Relaxed structures from a DFT study of O on As's site next to O on As's site in AlAs (F-43m)

They can include metastable forms, forms that only their symmetry keeps from distorting, and reference structures, such as a clean host or a free molecule. Many lattices were held, and may come from another functional. Learned potentials proposed many of the starting structures, and made any amorphous part.

A supercell with the defect (256 Al, 255 As and 1 O atoms, charge +1), relaxed in r2SCAN:
512
Lattice="0 0 22.7146 0 22.7148 0 -22.7148 0 0" pbc="T T T"
Al -11.354 -0.001 0
Al 0 0.01 0
Al -19.875 2.843 -0.001
Al -14.194 2.842 -0.001
Al -8.517 2.838 0.001
Al -2.84 2.842 0.002
Al -17.037 5.682 0
Al -11.355 5.681 0
Al -5.679 5.679 0
Al 0 5.68 0
Al -19.88 8.525 0.003
Al -14.198 8.519 0.001
Al -8.51 8.526 0.003
Al -2.836 8.518 0.006
Al -17.042 11.358 0.004
Al -11.357 11.357 0
Al -5.659 11.377 0.003
Al -0.005 11.371 0.006
Al -19.877 14.191 0.034
Al -14.194 14.196 0.002
Al -8.518 14.2 0.006
Al -17.026 17.036 0
Al -11.356 17.036 0
Al -5.664 17.03 0.005
Al -14.193 19.876 -0.001
Al -8.511 19.871 0.003
Al -2.845 19.873 0.034
Al -5.678 22.708 0.004
Al -2.697 14.339 0.353
As -21.295 1.421 1.42
As -15.614 1.422 1.421
As -9.924 1.405 1.421
As -4.259 1.419 1.419
As -18.456 4.26 1.42
As -12.776 4.26 1.42
As -7.098 4.259 1.42
As -1.42 4.26 1.42
As -21.297 7.1 1.42
As -15.631 7.112 1.421
As -9.934 7.102 1.419
As -4.259 7.098 1.42
As -12.778 9.938 1.42
As -1.426 9.947 1.426
As -18.5 9.98 1.428
As -7.083 9.953 1.422
As -15.617 12.777 1.419
As -9.938 12.777 1.42
As -21.431 12.895 1.433
As -18.45 15.617 1.419
As -12.777 15.616 1.42
As -7.088 15.61 1.426
As -4.141 18.32 1.433
As -21.253 18.498 1.442
As -15.615 18.456 1.42
As -9.936 18.454 1.42
As -18.44 21.31 1.43
As -12.776 21.294 1.42
As -7.056 21.251 1.428
As -1.419 21.301 1.419
As -4.244 12.791 1.462
O -1.756 15.279 1.757
Al -0.352 14.339 2.697
Al -2.697 16.683 2.697
Al -19.885 0 2.843
Al -14.196 -0.002 2.839
Al -2.842 0.005 2.842
Al -17.038 2.84 2.839
Al -11.353 2.834 2.839
Al -5.679 2.839 2.84
Al -0.002 2.842 2.84
Al -19.877 5.68 2.839
Al -14.202 5.683 2.839
Al -8.52 5.677 2.839
Al -2.84 5.678 2.84
Al -17.058 8.539 2.838
Al -11.359 8.516 2.839
Al -5.684 8.511 2.839
Al -0.006 8.518 2.836
Al -19.946 11.423 2.833
Al -14.197 11.357 2.84
Al -8.525 11.352 2.839
Al -17.031 14.194 2.842
Al -11.358 14.196 2.84
Al -19.877 17.002 2.845
Al -14.194 17.034 2.84
Al -8.517 17.029 2.835
Al -5.613 19.805 2.833
Al -17.036 19.866 2.843
Al -11.356 19.874 2.839
Al -0.034 19.873 2.845
Al -8.497 22.693 2.838
Al -2.866 11.329 2.866
Al -5.706 14.17 2.866
As -21.431 15.603 4.141
As -1.433 18.32 4.141
As -21.308 9.95 4.248
As -18.477 12.79 4.246
As -1.461 12.792 4.244
As -4.244 15.574 4.244
As -7.086 18.443 4.248
As -4.246 21.274 4.246
As -18.459 1.417 4.259
As -12.777 1.418 4.259
As -7.094 1.413 4.257
As -1.419 1.419 4.259
As -21.295 4.259 4.259
As -15.618 4.259 4.259
As -9.938 4.257 4.259
As -4.259 4.258 4.259
As -18.459 7.102 4.257
As -12.779 7.098 4.259
As -7.101 7.096 4.26
As -1.42 7.098 4.259
As -15.623 9.942 4.258
As -9.941 9.935 4.26
As -4.277 9.917 4.277
As -12.778 12.777 4.259
As -7.119 12.759 4.277
As -15.617 15.617 4.259
As -9.938 15.616 4.259
As -18.472 18.443 4.254
As -12.777 18.456 4.259
As -21.307 21.278 4.254
As -15.619 21.292 4.259
As -9.934 21.292 4.257
Al -19.946 14.202 5.613
Al -2.833 19.805 5.613
Al -17.037 -0.001 5.679
Al -11.356 -0.001 5.678
Al -19.877 2.839 5.679
Al -14.197 2.839 5.679
Al -8.517 2.837 5.678
Al -2.84 2.839 5.679
Al -17.037 5.68 5.678
Al -11.359 5.677 5.679
Al -5.679 5.678 5.679
Al 0 5.679 5.679
Al -19.879 8.526 5.673
Al -14.199 8.519 5.678
Al -8.522 8.514 5.679
Al -2.839 8.511 5.684
Al -5.692 11.344 5.692
Al -17.047 11.362 5.674
Al -11.358 11.357 5.679
Al -0.003 11.377 5.659
Al -14.197 14.196 5.679
Al -8.525 14.197 5.684
Al -2.866 14.17 5.707
Al -17.042 17.032 5.678
Al -11.357 17.036 5.679
Al -5.659 17.033 5.659
Al -0.005 17.03 5.665
Al -19.881 19.87 5.68
Al -14.197 19.874 5.679
Al -8.51 19.872 5.672
Al -5.673 22.704 5.673
Al -0.004 22.708 5.678
As -21.297 1.416 7.096
As -15.617 1.419 7.098
As -9.937 1.419 7.098
As -4.258 1.413 7.094
As -18.457 4.259 7.097
As -12.778 4.258 7.098
As -7.098 4.257 7.098
As -1.42 4.259 7.098
As -21.296 7.102 7.095
As -15.618 7.099 7.098
As -9.939 7.097 7.099
As -4.26 7.096 7.101
As -18.459 9.94 7.096
As -12.779 9.938 7.098
As -7.108 9.928 7.108
As -1.422 9.953 7.083
As -21.308 12.787 7.086
As -15.623 12.778 7.094
As -9.941 12.776 7.101
As -4.277 12.759 7.119
As -18.5 15.608 7.056
As -12.778 15.616 7.098
As -7.083 15.614 7.083
As -1.426 15.61 7.089
As -21.305 18.446 7.086
As -4.248 18.443 7.086
As -15.62 18.454 7.096
As -9.934 18.455 7.095
As -18.458 21.293 7.095
As -12.777 21.294 7.097
As -7.096 21.292 7.096
As -1.428 21.251 7.056
Al -19.876 -0.001 8.517
Al -14.196 0 8.518
Al -8.517 -0.001 8.517
Al -17.036 2.84 8.518
Al -11.357 2.839 8.518
Al -5.678 2.837 8.517
Al -0.001 2.837 8.517
Al -19.876 5.681 8.517
Al -14.197 5.679 8.518
Al -8.518 5.678 8.518
Al -2.839 5.677 8.52
Al -17.037 8.519 8.517
Al -11.358 8.518 8.518
Al -5.679 8.514 8.522
Al -0.002 8.526 8.51
Al -19.879 11.363 8.51
Al -14.199 11.358 8.517
Al -8.522 11.357 8.522
Al -2.839 11.352 8.525
Al -17.058 14.198 8.497
Al -11.359 14.197 8.52
Al -5.684 14.197 8.525
Al -0.006 14.2 8.518
Al -19.88 17.033 8.511
Al -14.198 17.035 8.517
Al -8.51 17.034 8.51
Al -2.836 17.029 8.517
Al -17.037 19.875 8.517
Al -11.355 19.875 8.516
Al -5.672 19.872 8.51
Al -0.003 19.871 8.511
Al -2.838 22.693 8.497
As -18.456 1.419 9.937
As -12.777 1.419 9.937
As -7.098 1.419 9.937
As -1.421 1.405 9.924
As -21.296 4.259 9.936
As -15.617 4.259 9.937
As -9.938 4.259 9.938
As -4.259 4.257 9.938
As -18.457 7.099 9.937
As -12.778 7.098 9.938
As -7.099 7.097 9.939
As -1.419 7.102 9.934
As -21.296 9.941 9.934
As -15.618 9.938 9.937
As -9.939 9.937 9.939
As -4.26 9.935 9.94
As -18.459 12.779 9.934
As -12.779 12.777 9.938
As -7.101 12.776 9.94
As -1.42 12.777 9.938
As -21.297 15.616 9.936
As -15.631 15.615 9.924
As -9.934 15.617 9.934
As -4.259 15.616 9.938
As -18.459 18.453 9.933
As -12.777 18.455 9.936
As -7.095 18.455 9.933
As -1.42 18.454 9.936
As -21.298 21.292 9.933
As -15.617 21.295 9.937
As -9.937 21.294 9.937
As -4.258 21.292 9.934
Al -17.036 0 11.356
Al -11.357 0 11.357
Al -5.678 -0.001 11.356
Al 0 -0.001 11.354
Al -19.875 2.84 11.356
Al -14.197 2.839 11.357
Al -8.518 2.839 11.357
Al -2.839 2.834 11.353
Al -17.036 5.679 11.357
Al -11.358 5.679 11.357
Al -5.679 5.677 11.358
Al 0 5.681 11.355
Al -19.876 8.519 11.355
Al -14.197 8.518 11.357
Al -8.518 8.518 11.358
Al -2.839 8.516 11.359
Al -17.037 11.358 11.356
Al -11.359 11.357 11.358
Al -5.679 11.357 11.358
Al 0 11.357 11.357
Al -19.877 14.197 11.356
Al -14.202 14.198 11.353
Al -8.52 14.197 11.359
Al -2.84 14.196 11.358
Al -17.037 17.036 11.354
Al -11.355 17.036 11.355
Al -5.679 17.036 11.357
Al 0 17.036 11.356
Al -19.876 19.875 11.354
Al -14.196 19.876 11.356
Al -8.516 19.875 11.355
Al -2.839 19.874 11.356
As -21.296 1.42 12.775
As -15.617 1.419 12.777
As -9.938 1.419 12.777
As -4.259 1.418 12.777
As -18.456 4.259 12.777
As -12.777 4.259 12.777
As -7.098 4.258 12.778
As -1.42 4.26 12.776
As -21.296 7.1 12.777
As -15.617 7.099 12.777
As -9.938 7.098 12.777
As -4.259 7.098 12.779
As -18.457 9.939 12.777
As -12.778 9.938 12.778
As -7.098 9.938 12.779
As -1.42 9.938 12.777
As -21.295 12.778 12.777
As -15.618 12.777 12.777
As -9.938 12.777 12.779
As -4.259 12.777 12.778
As -18.456 15.616 12.776
As -12.776 15.616 12.776
As -7.098 15.616 12.777
As -1.42 15.617 12.776
As -21.295 18.456 12.776
As -15.616 18.455 12.775
As -9.936 18.455 12.777
As -4.259 18.456 12.777
As -18.457 21.294 12.775
As -12.777 21.295 12.777
As -7.098 21.294 12.777
As -1.42 21.295 12.776
Al -19.874 0.002 14.193
Al -14.196 0.001 14.196
Al -8.518 0 14.196
Al -2.839 -0.002 14.196
Al -17.035 2.84 14.196
Al -11.357 2.839 14.196
Al -5.679 2.839 14.197
Al 0.001 2.842 14.194
Al -19.875 5.68 14.196
Al -14.197 5.679 14.196
Al -8.518 5.679 14.197
Al -2.839 5.683 14.202
Al -17.036 8.518 14.196
Al -11.357 8.518 14.197
Al -5.678 8.519 14.199
Al -0.001 8.519 14.198
Al -19.877 11.357 14.197
Al -14.197 11.357 14.197
Al -8.517 11.358 14.199
Al -2.84 11.357 14.197
Al -17.038 14.197 14.196
Al -11.353 14.197 14.202
Al -5.679 14.196 14.196
Al -0.002 14.196 14.194
Al -19.875 17.037 14.193
Al -14.194 17.037 14.194
Al -8.517 17.035 14.198
Al -2.84 17.034 14.194
Al -17.034 19.877 14.193
Al -11.356 19.876 14.196
Al -5.679 19.874 14.197
Al 0.001 19.876 14.193
As -18.456 1.42 15.616
As -12.777 1.419 15.616
As -7.098 1.419 15.617
As -1.421 1.422 15.614
As -21.296 4.261 15.616
As -15.617 4.259 15.616
As -9.938 4.259 15.617
As -4.259 4.259 15.618
As -18.456 7.099 15.617
As -12.777 7.099 15.617
As -7.098 7.099 15.617
As -1.421 7.112 15.63
As -21.297 9.94 15.62
As -15.617 9.938 15.617
As -9.937 9.938 15.617
As -4.258 9.942 15.623
As -18.459 12.777 15.619
As -12.777 12.777 15.618
As -7.094 12.778 15.623
As -1.419 12.777 15.617
As -21.295 15.616 15.615
As -15.614 15.615 15.614
As -9.924 15.615 15.63
As -4.259 15.617 15.617
As -18.454 18.456 15.613
As -12.775 18.455 15.616
As -7.096 18.454 15.62
As -1.42 18.456 15.615
As -21.295 21.297 15.613
As -15.616 21.295 15.616
As -9.937 21.295 15.617
As -4.259 21.292 15.619
Al -22.71 0.01 17.026
Al -17.033 0.003 17.032
Al -11.356 0 17.036
Al -5.679 -0.001 17.037
Al -19.874 2.843 17.034
Al -14.196 2.84 17.035
Al -8.518 2.84 17.036
Al -2.839 2.84 17.038
Al -17.036 5.68 17.036
Al -11.357 5.679 17.036
Al -5.678 5.68 17.037
Al 0 5.682 17.037
Al -19.876 8.519 17.037
Al -14.196 8.518 17.036
Al -8.517 8.519 17.037
Al -17.037 11.357 17.037
Al -11.356 11.358 17.037
Al -5.673 11.363 17.047
Al -0.004 11.358 17.043
Al -19.885 14.193 17.036
Al -14.196 14.197 17.038
Al -2.842 14.194 17.031
Al -17.026 17.041 17.026
Al -11.354 17.036 17.037
Al -5.678 17.032 17.042
Al 0 17.036 17.025
Al -19.865 19.885 17.023
Al -14.193 19.877 17.034
Al -8.517 19.875 17.037
Al -2.843 19.866 17.036
Al -2.838 8.539 17.057
Al -8.497 14.198 17.058
As -18.44 15.606 18.44
As -21.289 18.462 18.44
As -1.431 21.311 18.44
As -21.295 1.423 18.454
As -15.616 1.42 18.456
As -9.937 1.419 18.456
As -4.259 1.417 18.459
As -18.457 4.261 18.456
As -12.777 4.259 18.456
As -7.098 4.259 18.457
As -1.42 4.26 18.456
As -21.298 7.103 18.459
As -15.617 7.099 18.456
As -9.937 7.099 18.456
As -4.258 7.102 18.459
As -18.458 9.941 18.458
As -12.777 9.939 18.457
As -7.096 9.94 18.459
As -1.428 9.981 18.5
As -21.307 12.782 18.472
As -15.619 12.777 18.459
As -9.934 12.779 18.459
As -4.246 12.79 18.477
As -12.776 15.616 18.456
As -7.056 15.608 18.5
As -1.419 15.617 18.45
As -4.254 18.443 18.472
As -15.613 18.456 18.454
As -9.933 18.453 18.459
As -18.454 21.297 18.453
As -12.775 21.294 18.456
As -7.095 21.293 18.458
Al -19.83 17.059 19.83
Al -22.692 19.921 19.83
Al -19.865 0.013 19.865
Al -14.193 0.002 19.874
Al -8.517 -0.001 19.876
Al -2.843 0 19.884
Al -17.034 2.843 19.874
Al -11.356 2.84 19.875
Al -5.679 2.839 19.877
Al 0.001 2.843 19.874
Al -19.876 5.682 19.876
Al -14.196 5.68 19.875
Al -8.517 5.681 19.876
Al -2.839 5.68 19.877
Al -17.037 8.519 19.876
Al -11.355 8.52 19.876
Al -5.672 8.526 19.879
Al -0.003 8.525 19.88
Al -19.881 11.356 19.88
Al -14.197 11.357 19.877
Al -8.51 11.363 19.879
Al -2.833 11.423 19.946
Al -17.036 14.193 19.885
Al -11.356 14.197 19.877
Al -5.613 14.203 19.946
Al -0.034 14.191 19.878
Al -14.193 17.037 19.874
Al -8.511 17.033 19.88
Al -2.845 17.002 19.877
Al -17.023 19.885 19.865
Al -11.354 19.875 19.876
Al -5.68 19.87 19.88
As -18.454 1.423 21.295
As -12.775 1.42 21.296
As -7.096 1.416 21.297
As -1.42 1.421 21.295
As -21.295 4.26 21.295
As -15.616 4.261 21.296
As -9.936 4.259 21.296
As -4.259 4.259 21.295
As -18.459 7.103 21.297
As -12.777 7.1 21.296
As -7.095 7.103 21.296
As -1.42 7.1 21.296
As -21.305 9.95 21.304
As -15.62 9.94 21.297
As -9.934 9.941 21.296
As -4.248 9.95 21.307
As -18.472 12.782 21.307
As -12.777 12.778 21.295
As -7.086 12.787 21.307
As -21.253 15.594 21.253
As -15.615 15.616 21.295
As -9.936 15.616 21.296
As -7.087 18.446 21.304
As -18.44 18.462 21.289
As -12.776 18.456 21.295
As -1.443 18.498 21.253
As -21.289 21.311 21.289
As -15.613 21.297 21.295
As -9.933 21.292 21.297
As -4.254 21.278 21.307
As -1.433 12.895 21.431
As -4.141 15.603 21.431
Al -22.382 17.369 22.381
Al -17.026 0.01 22.709
Al -19.83 19.921 22.691
